With r²SCAN+rVV10, we obtain for the reaction N-H* + AlBr3 → N-AlBr2* + HBr (first ligand exchange) on β-Si<sub>3</sub>N<sub>4</sub>(0001) surface with 6.0 NH<sub>2</sub>/nm² and 6.0 NH/nm² (1.50 nm² supercell) a shift in the cell's dipole toward the vacuum after the step and purge of any gaseous product, referenced to the pre-step surface of -1.11 e Å. With r²SCAN+rVV10, we obtain for the reaction SiH(NMe2)3 → SiH(NMe2)2* + NMe2* (dissociative adsorption) on SiO<sub>2</sub>(0001) (α-quartz, bare, siloxane termination) (1.44 nm² supercell) a transition-state shift in the cell's outward dipole with respect to the surface before the reaction step of 0.58 e Å. With r²SCAN+rVV10, we obtain for the etch step (*Ge)(*GeH)2GeBr + H2O(g) → (*Ge)(*GeH)GeBr(OH) + *GeH2 (H2O breaking the Ge-Ge chain bond) on (110)-oriented germanium in which every top surface atom carries one H atom (1.36 nm² surface cell) a difference in outward supercell dipole between the transition state and the starting surface (TS minus surface) of 0.18 e Å, a Hirshfeld atomic charge q(O) of the reacting atom at the TS of -0.19 e, a Hirshfeld atomic charge q(H) of the reacting atom at the TS of 0.03 e and a dipole change Δμ per cell along the outward surface normal (adsorbed-product state minus starting surface) of 0.07 e Å. Calculations on the reaction SnCl3* → SnCl2* + Cl* (decomposition of an adsorbed fragment; the group's Cl moves to a surface Si atom that is three or more bonds from its site, and its Sn atom bonds to a surface Si atom that is three or more bonds from its site) at neighbouring atoms of two dimers in one row (Si-SnCl3 and Si-Cl) on otherwise clean Si(001)-(2×1) (2.36 nm² supercell) with r²SCAN+rVV10 (remark: a state with two lone dangling bonds may have a lower, spin-polarized form; the surface rearranged as it relaxed) yield a Δμ<sub>z</sub> (outward), adsorbed-product state minus pre-step surface of -0.06 e Å. Calculations on the reaction N2H4(g) + H* → N2H3* + H2(g) (exchange with a surface group; the molecule's H atom bonds to the surface group's H atom, and the rest of the molecule stays on the surface) at a surface Al atom on hydrogen-covered AlN(0001) (H on three of every four top atoms, 1.00 nm² cell) with r²SCAN+rVV10 yield a transition-state shift in the cell's outward dipole with respect to the surface before the reaction step of 0.78 e Å. Calculations on the reaction TiCl4 → TiCl3* + Cl* (dissociative adsorption) on bare GaN(10-10) (0.99 nm² supercell) with r²SCAN+rVV10 (remark: other bonds change too; the saddle covers only a later part of the step) yield a transition-state shift in the cell's outward dipole with respect to the surface before the reaction step of -0.42 e Å.